## melt-quenched amorphous InGaZnO4 (quench rate 270 K/ps), In atom (bonded to 5 O; 3.85 Å from the defect) at interstitial H (charge -1; as H on metal; nearest metals Ga at 1.6 Å, Zn at 2.3 Å, Zn at 2.5 Å, In at 3.1 Å and Ga at 3.1 Å)
r2SCAN results
remark: such values missed their lab check, which had only other elements; a learned potential made the glass; usually not the lowest form at this charge
quadrupole coupling C_Q of ¹¹⁵In: -280 MHz
field-gradient asymmetry η: 0.83